First-principles data

HgZn2Cd2STe4 (space group P1), P1 order with 50% unlike pairs
functional: Stillinger-Weber (force field)
energy relative to the C2 order: 6.346 meV/atom

Mg2Cd2TeSe3 (space group Pm)
functional: r2SCAN+D3(BJ)-ATM
remark: doubtful: it includes the strain energy of another functional's geometry
energy relative to the C2 order: 1.144 meV/atom

N₂ScY (space group R3̄m)
functional: PBEsol
energy relative to the C2 order: -8.614 meV/atom

Cu₂S₂Se₂SnZn (space group P1), P1 atomic arrangement with 67% mixed pairs
functional: optB88-vdW
remark: doubtful: it includes the strain energy of another functional's geometry
energy relative to the C2 order: -3.249 meV/atom